[GGA-PBEsol] Sr2CoGe in No. 160: formation energy per atom = -0.27 eV/atom
[PET-MAD-S 1.6 (machine-learned potential)] BeHg2ZnTe4 in No. 160: formation energy per atom = -0.31 eV/atom
[SOGGA] InB4N2P3 in No. 160 (remark: doubtful: it includes the strain energy of another functional's geometry): formation energy per atom = -0.21 eV/atom
[PET-OMat-S (machine-learned potential)] MnCoLi2 in No. 123: formation energy per atom = 0.26 eV/atom
[GGA-PBEsol] ZnMoN2 in No. 164: formation energy per atom = -0.11 eV/atom
[rVV10] CH6F6N3Bi in R-3m: formation energy per atom = -1.11 eV/atom
[GGA-PBEsol] MgScAl6 in No. 123: formation energy per atom = -0.21 eV/atom
[PET-OMat-S (machine-learned potential)] TbPdAl5 in No. 123: formation energy per atom = -0.52 eV/atom
[r²SCAN] Ga5N3Sb2 in No. 160: formation energy per atom = -0.21 eV/atom
[GGA-PBEsol] CsBiSe2 in No. 160: formation energy per atom = -0.78 eV/atom
[OFR2] Ti3NO2 in No. 164: formation energy per atom = -2.33 eV/atom
[HSE] Ni2Pd2Au3In2 in No. 2, P-1 order with 43% unlike pairs (remark: doubtful: it includes the strain energy of another functional's geometry): formation energy per atom = -0.27 eV/atom
[r²SCAN+SOC] Sc5Bi4S in No. 139 (remark: doubtful: it includes the strain energy of another functional's geometry): formation energy per atom = -1.03 eV/atom
[SevenNet-0 (machine-learned potential)] Ta2MoWCo8 in No. 115: formation energy per atom = -0.20 eV/atom
[r²SCAN+rVV10] PdTaF6 in No. 225: formation energy per atom = -2.67 eV/atom
[PET-OMat-S (machine-learned potential)] Mn4PdAl5 in No. 123: formation energy per atom = -0.41 eV/atom
[GGA-PBEsol] Eu3TiPt4 in P4/mmm: formation energy per atom = -0.85 eV/atom
[WC] Cu3AgIn5 in I-4m2 (remark: doubtful: it includes the strain energy of another functional's geometry): formation energy per atom = 0.00 eV/atom
[PET-OMAD-S (machine-learned potential)] Cd6SSe2Te3 in No. 6: formation energy per atom = -0.47 eV/atom
[GGA-PBEsol] Fe4CoAs4 in I4/m: formation energy per atom = -0.22 eV/atom
[LAK] Ge4SSe2Te in No. 121 (remark: doubtful: it includes the strain energy of another functional's geometry): formation energy per atom = 0.20 eV/atom
[PET-OMAD-S (machine-learned potential)] ZrNbV4 in No. 8: formation energy per atom = 0.02 eV/atom
[r²SCAN] LiGeBiSe3 in No. 156, P3m1 order with 50% unlike pairs: formation energy per atom = -0.58 eV/atom
[GGA-PBEsol] AgSn2Sb in No. 123: formation energy per atom = 0.12 eV/atom